First-principles data

## quartz-type GeO₂, defect pair of F incorporated on the O sublattice and a vacant O site, charge -1, atom: F with 2 Ge at 2.05 to 2.07 Å and 2 O at 2.65 to 2.66 Å, part of the defect
HSE06 ΔSCF on r2SCAN geometries results
remark: such values missed their lab check, which had only other elements
core-level F 1s binding-energy shift (relative to F on O's site at charge +1): -4.47 eV